Ti4Si3Ge (space group Fmmm), Ni substituting for Ge, 1 in 4 by PET-OMat-S (machine-learned potential) => ΔE_sub -0.52 eV